Simulation summary

* low-density a-InGaZnO₄ model with ρ = 5.53 g·cm⁻³, O atom (bonded to 1 In, 1 Ga and 1 Zn; to 1 In, 1 Ga and 2 Zn without the defect; 2.74 Å from the defect) at an O vacancy holding one H (charge +1; as H on metal; the missing O was bonded to 3 In and 1 Zn; nearest metals In at 1.8 Å, In at 2.5 Å, In at 2.8 Å, In at 2.9 Å and Zn at 3.0 Å): r2SCAN (remark: not checked against measurements; a learned potential made the glass; without the cell's charged background, about 0.2 eV higher per unit of positive charge; with the core hole its sign may differ) O 1s binding energy shift in the initial-state approximation, relative to the O mean in the pristine film -0.26 eV, defect-induced initial-state shift in the O 1s binding energy of the same atom -0.18 eV